Computed values

A C atom (in C7H18NSi, which has no bond to the surface; bonded to 3 H and Si; C-Si 1.85 Å; one of 2 alike) of reacted trimethyl(pyrrolidino)silane (turned into C7H18NSi (with H from the slab, with no bond to the surface)) on hydroxylated anatase TiO₂ (001) facet with 4.7 singly coordinated OH groups per nm² (coverage 0.78 per nm²) was studied in PBEsol ΔSCF on r²SCAN+rVV10 geometries (remark: its lab check passed, but had no case like this; the real surface's full reconstruction is left out; other products may be lower), where its binding energy Eb of the carbon 1s level with respect to the vacuum level of the surface without adsorbates (calibrated to one measured line) equals 290.35 eV.
A C atom (bonded to 3 H and N; one of 4 alike) of intact adsorbed SiH2(NMe2)2 on bare Cu(111) (coverage 1.14 per nm²) was studied in RPBE ΔSCF on r²SCAN+rVV10 geometries (remark: its lab check passed, but had no case like this; the hole is probably overscreened in this small cell), where its BE(C 1s) relative to the Fermi edge with single-line experimental calibration equals 285.97 eV.
A C atom (in C2H6Ga; bonded to 3 H and Ga, and to W of the surface) of the adsorbed product of the step GaMe3 → GaMe2* + Me* on pristine W(110) (coverage 0.88 per nm²) was studied in PBEsol ΔSCF on r²SCAN+rVV10 geometries (remark: its lab check passed, but had no case like this; the product may have lower forms), where its BE(C 1s) relative to the Fermi edge with single-line experimental calibration equals 283.50 eV.
A C atom (in C11H19O2; bonded to O and 2 C; one of 2 alike) of reacted 2,2,6,6-tetramethyl-3,5-heptanedione (enol) (split into C11H19O2 (on Zr) and H (on O)) on surface-hydroxylated m-ZrO₂(1̄11) (4.5 OH_br/nm²) (coverage 0.56 per nm²) was studied in PBEsol ΔSCF on r²SCAN+rVV10 geometries (remark: its lab check passed, but had no case like this; other products may be lower; less sure, as electrons probably drifted into a level that the hole pulls down), where its binding energy Eb of the carbon 1s level with respect to the vacuum level of the surface without adsorbates (calibrated to one measured line) equals 291.45 eV.
Within r²SCAN ΔSCF on r²SCAN+rVV10 geometries, a C atom (in C2H5; bonded to 3 H and C) of reacted AlEt3 (split into C4H10AlF (with F from the slab, on F) and C2H5 (on Si)) on Si(100)-(2×1):F with F–Si–Si–F dimers (coverage 0.85 per nm²) (remark: its lab check passed, but had no case like this; other products may be lower) is found to have a binding energy Eb of the carbon 1s level with respect to the vacuum level of the surface without adsorbates (calibrated to one measured line) of 290.35 eV.
Within r²SCAN ΔSCF on r²SCAN+rVV10 geometries, a C atom (in CH3; bonded to 3 H, and to 3 Ta of the surface) of reacted AlMe3 (split into C2H5Al (on Ta), H (on Ta) and CH3 (on Ta)) on pristine Ta(110) (coverage 0.81 per nm²) (remark: its lab check passed, but had no case like this; other products may be lower) is found to have a BE(C 1s) relative to the Fermi edge with single-line experimental calibration of 284.11 eV.
Within r²SCAN ΔSCF on r²SCAN+rVV10 geometries, a C atom (in a molecule with no bond to the surface; bonded to 3 H and O; one of 3 alike) of intact adsorbed Si(nPr)(OMe)3 on (0001) surface of β-Si₃N₄ with NH₂ and NH coverages of 6.0 and 6.0 nm⁻² (coverage 0.67 per nm²) (remark: its lab check passed, but had no case like this) is found to have a binding energy Eb of the carbon 1s level with respect to the vacuum level of the surface without adsorbates (calibrated to one measured line) of 291.41 eV.
A C atom (in C6H18N3Sn; bonded to 3 H and N; one of 6 alike) of the adsorbed product of the step O-H* + Sn(NMe2)4 → O-Sn(NMe2)3* + HNMe2 on Ge(100)-(2×1), with one OH and one H on each dimer, and every OH on the same side of the row (coverage 0.78 per nm²) was studied in r²SCAN ΔSCF on r²SCAN+rVV10 geometries (remark: its lab check passed, but had no case like this; the product may have lower forms), where its binding energy Eb of the carbon 1s level with respect to the vacuum level of the surface without adsorbates (calibrated to one measured line) equals 290.30 eV.
A C atom (bonded to O and W, and to O of the surface) of intact adsorbed W(CO)6 on bare monoclinic-phase HfO₂ (1̄11) substrate (coverage 0.76 per nm²) was studied in PBEsol ΔSCF on r²SCAN+rVV10 geometries (remark: its lab check passed, but had no case like this; less sure, as electrons probably drifted into a level that the hole pulls down), where its binding energy Eb of the carbon 1s level with respect to the vacuum level of the surface without adsorbates (calibrated to one measured line) equals 292.27 eV.
Within r²SCAN ΔSCF on r²SCAN+rVV10 geometries, a C atom (bonded to 2 H, N and C) of intact adsorbed BuNH2 on a-SiO₂ (4.1 F/nm²) (coverage 0.69 per nm²) (remark: its lab check passed, but had no case like this; one small patch, and a learned potential made the glass; the surface is metastable, as it has a lower form) is found to have a binding energy Eb of the carbon 1s level with respect to the vacuum level of the surface without adsorbates (calibrated to one measured line) of 292.59 eV.
Within RPBE ΔSCF on r²SCAN+rVV10 geometries, a C atom (bonded to H, 2 C and Ru; one of 4 alike) of intact adsorbed Ru(EtCp)2 on pristine NiSi(010) in the Pnma setting with b as the smallest lattice parameter (coverage 0.44 per nm²) (remark: its lab check passed, but had no case like this; the thin slab distorts; the surface is metastable, as it has a lower form; partly dissociated, with a bond stretched by over 18%) is found to have a BE(C 1s) relative to the Fermi edge with single-line experimental calibration of 284.70 eV.
A C atom (bonded to H and 2 C, and to 3 Mo of the surface; one of 2 alike) of intact adsorbed Mo(C6H6)2 on pristine Mo(110) (coverage 0.89 per nm²) was studied in r²SCAN ΔSCF on r²SCAN+rVV10 geometries (remark: its lab check passed, but had no case like this; partly dissociated, with a bond stretched by over 18%), where its BE(C 1s) relative to the Fermi edge with single-line experimental calibration equals 284.43 eV.
A C atom (bonded to H, C and 2 Co, and to Al of the surface) of intact adsorbed dicobalt hexacarbonyl tert-butylacetylene on clean (0001) face of Al₂O₃ in the alpha phase (coverage 0.73 per nm²) was studied in r²SCAN ΔSCF on r²SCAN+rVV10 geometries (remark: its lab check passed, but had no case like this; a bond of the surface opens), where its binding energy Eb of the carbon 1s level with respect to the vacuum level of the surface without adsorbates (calibrated to one measured line) equals 290.25 eV.
Within PBEsol ΔSCF on r²SCAN+rVV10 geometries, a C atom (bonded to 2 C and O, and to Al of the surface) of intact adsorbed hexafluoroacetylacetone (enol) on bare Al(111) (coverage 0.91 per nm²) (remark: its lab check passed, but had no case like this) is found to have a BE(C 1s) relative to the Fermi edge with single-line experimental calibration of 286.24 eV.
A C atom (in C2H7OSn; bonded to 3 H and Sn; one of 2 alike) of the adsorbed product of the step O-SnMe3* + H2O → O-SnMe2(OH)* + CH4 (earlier: SnMe4 binds at O-H and loses Me as CH4) on amorphous InGaZnO₄ with 6.9 OH groups/nm² (coverage 0.86 per nm²) was studied in r²SCAN ΔSCF on r²SCAN+rVV10 geometries (remark: its lab check passed, but had no case like this; one small patch, and a learned potential made the glass; the surface is metastable, as it has a lower form; the product may have lower forms), where its binding energy Eb of the carbon 1s level with respect to the vacuum level of the surface without adsorbates (calibrated to one measured line) equals 289.42 eV.
A C atom (bonded to H, 2 C and Ru; C-C 1.44 to 1.48 Å, C-Ru 2.14 Å; one of 2 alike) of intact adsorbed Ru(EtCp)2 on pristine Pd(111) (coverage 0.95 per nm²) was studied in PBEsol ΔSCF on r²SCAN+rVV10 geometries (remark: its lab check passed, but had no case like this; partly dissociated, with a bond stretched by over 18%), where its BE(C 1s) relative to the Fermi edge with single-line experimental calibration equals 284.03 eV.
Within HSE06 ΔSCF on r²SCAN+rVV10 geometries, a C atom (bonded to 3 H and Al; C-Al 2.00 Å; one of 2 alike) of intact adsorbed AlMe3 on AlN(101̄0) surface with every topmost Al capped by one NH₂ and every topmost N by one H (coverage 1.08 per nm²) (remark: its lab check passed, but had no case like this) is found to have a binding energy Eb of the carbon 1s level with respect to the vacuum level of the surface without adsorbates (calibrated to one measured line) of 287.23 eV.
Within PBEsol ΔSCF on r²SCAN+rVV10 geometries, a C atom (in C5H13InNO; bonded to 2 H, N and C) of the adsorbed product of the step O-InMe(dmp)* + H2O → O-In(OH)(dmp)* + CH4 (earlier: InMe2(dmp) binds at O-H and loses Me as CH4; dmp = 3-dimethylaminopropyl) on hydroxyl-covered wurtzite-type ZnO(0001) bearing 5.6 bridge-bonded OH groups per square nanometer (coverage 0.92 per nm²) (remark: its lab check passed, but had no case like this; the slab has an unscreened polarization field; the slab's own field lowers the top's lines by roughly 0.2 eV against the substrate's; the product may have lower forms) is found to have a binding energy Eb of the carbon 1s level with respect to the vacuum level of the surface without adsorbates (calibrated to one measured line) of 289.55 eV.
Within PBEsol ΔSCF on r²SCAN+rVV10 geometries, a C atom (bonded to 3 H and C; one of 2 alike) of intact adsorbed iPrOH on clean Si₀.₅Ge₀.₅(100)-p(2×2) with buckled dimers (coverage 0.82 per nm²) (remark: one random arrangement of the alloy) is found to have a binding energy Eb of the carbon 1s level with respect to the vacuum level of the surface without adsorbates (calibrated to one measured line) of 290.06 eV.
Within r²SCAN ΔSCF on r²SCAN+rVV10 geometries, a surface C atom (bonded to 3 Si, and to Zn of the adsorbate; level with the adsorbate-free surface's top heavy atom; one of 2 alike) beside reacted ZnEt2 (split into C2H5Zn (on C and Si) and C2H5 (on Si)) on bare 4H-SiC(11-20) (coverage 0.93 per nm²) (remark: its lab check passed, but had no case like this; other products may be lower) is found to have a binding energy Eb of the carbon 1s level with respect to the vacuum level of the surface without adsorbates (calibrated to one measured line) of 287.74 eV, a C 1s relative binding energy (substrate line set to zero) of -0.07 eV, an initial-state component of the C 1s binding energy shift with respect to the substrate line of 0.04 eV and a final-state relaxation term in BE(C 1s) − BE(substrate C 1s) of -0.11 eV.
A C atom (in CH3Al; bonded to 3 H and Al) of reacted AlHMe2 (split into CH3Al (on Co), H (on Co) and CH3 (on Co)) on pristine Co(0001) (coverage 1.19 per nm²) was studied in r²SCAN ΔSCF on r²SCAN+rVV10 geometries (remark: its lab check passed, but had no case like this; other products may be lower; the hole is probably overscreened in this small cell), where its BE(C 1s) relative to the Fermi edge with single-line experimental calibration equals 283.67 eV.
Within PBEsol ΔSCF on r²SCAN+rVV10 geometries, a C atom (bonded to O and S, and to N of the surface) of intact adsorbed COS on bare, unpassivated (100) TiN (coverage 0.86 per nm²) (remark: its lab check passed, but had no case like this) is found to have a BE(C 1s) relative to the Fermi edge with single-line experimental calibration of 286.93 eV.
Within RPBE ΔSCF on r²SCAN+rVV10 geometries, a C atom (bonded to H and 2 C, and to Rh of the surface; one of 4 alike) of intact adsorbed RuCp2 on pristine Rh(111) (coverage 1.01 per nm²) (remark: its lab check passed, but had no case like this; partly dissociated, with a bond stretched by over 18%; at best metastable, as a reacted form is lower) is found to have a BE(C 1s) relative to the Fermi edge with single-line experimental calibration of 283.74 eV.
Within RPBE ΔSCF on r²SCAN+rVV10 geometries, a C atom (bonded to H and 2 C, and to Ru of the surface; one of 2 alike) of intact adsorbed HfCp2Me2 on pristine Ru(0001) (coverage 0.99 per nm²) (remark: its lab check passed, but had no case like this; partly dissociated, with a bond stretched by over 18%) is found to have a BE(C 1s) relative to the Fermi edge with single-line experimental calibration of 284.08 eV.
A C atom (bonded to H, O and 2 C) of intact adsorbed iPrOH on pristine Pt(111) (coverage 0.94 per nm²) was studied in RPBE ΔSCF on r²SCAN+rVV10 geometries, where its BE(C 1s) relative to the Fermi edge with single-line experimental calibration equals 285.70 eV.